DFT results

Q: What does r²SCAN give for YP$_3$O$_9$(10$\bar{1}$) (P2$_1$/m) (terminated by 2 O over 2 O)?
A: The occupied surface-state energy relative to the VBM is 1.60 eV, the E$_{CBM}$ − E$_{SS}$ (lowest unoccupied surface state) is 1.58 eV and the scalar surface stress ½ Tr f (positive if tensile) is -0.2 N/m.

Task: estimate the r2SCAN+rVV10 with HSE06 band edges result for Tb on the In site in In2GeSe (I-42d) (optimal growth conditions for forming the defect) (remark: further charges may be stable).
Answer: defect formation energy E^f for a mid-gap Fermi level 2.26 eV

Q: What does r2SCAN+rVV10 with HSE06 band edges give for InLiK$_2$As$_2$ (Cmce)?
A: The p-type Fermi-level pinning energy relative to the valence band maximum is -0.27 eV and the E$_C$ − E$_F$ at the n-type dopability limit is -0.07 eV.

Q: What does r2SCAN+rVV10 with HSE06 band edges give for a fluorine-for-selenium substitution (F$_\text{Se}$) in SiSe$_2$ (P2$_1$/c) (4e (0.01, 0.05, 0.75))?
A: The (+1/0) donor level above the valence band is 1.22 eV, the (+1/0) donor level below the conduction band is 2.03 eV, the (0/-1) acceptor level above the valence band is 2.05 eV and the (0/-1) acceptor level below the conduction band is 1.20 eV.